DFT results

Compound	System	Theory	Remark	Result
unsupported 8-cation-layer ZrO2 (110) slab cleaved from the monoclinic P21/c phase	with 4 H2O taken up on each face per 39 Å² cell	r2SCAN+rVV10	not checked against measurements	mean bond length of OH bound to 3 cations (at the surface) 2.27 Å; mean Bader charge of OH bound to 3 cations (at the surface) -0.71 e; mean Bader charge of H2O bound to no cations (at the surface) 0.00 e; mean bond length of H2O bound to 1 cation (at the surface) 2.23 Å; mean Bader charge of H2O bound to 1 cation (at the surface) -0.01 e
free-standing (101) slab of polar orthorhombic (Pca21) Hf0.5Zr0.5O2 with 4 cation layers	polar axis c, Hf and Zr in alternate planes, with 3 H2O taken up on each face and 1 × (H⁺ taken off on the positive face and H⁺ added on the negative face) per 37 Å² cell	r2SCAN+rVV10	not checked against measurements	mean bond length of OH bound to 3 cations (at the polarization's positive face) 2.25 Å; mean Bader charge of OH bound to 3 cations (at the polarization's positive face) -0.68 e
free-standing (101) slab of polar orthorhombic (Pca21) HfO2 with 4 cation layers	polar axis c, with 3 H2O taken up on each face and 1 × (H⁺ taken off on the positive face and H⁺ added on the negative face) per 36 Å² cell	r2SCAN+rVV10	not checked against measurements	mean bond length of OH bound to 3 cations (at the polarization's positive face) 2.24 Å; mean Bader charge of OH bound to 3 cations (at the polarization's positive face) -0.67 e
free-standing α-Al2O3(11-20) slab (corundum, R-3c) with 6 cation layers	indexed on a 4.8 × 4.8 × 13.0 Å cell, with 4 HF taken up on each face per 36 Å² cell	r2SCAN+rVV10	not checked against measurements	mean bond length of OH bound to 3 cations (at the surface) 1.94 Å; mean Bader charge of OH bound to 3 cations (at the surface) -0.85 e; mean Bader charge of H2O bound to no cations (at the surface) 0.06 e